First-principles data

[transition-state theory on ωB97M(2)//PBE0-D3(BJ)] gas-phase reaction TiCl3(OtBu) → TiCl3(OH) + Me2C=CH2 (remark: not checked against measurements): log10 k_uni (s⁻¹) in the high-pressure limit at 300 °C = -0.1, log10 k_uni (s⁻¹) in the high-pressure limit at 400 °C = 2.0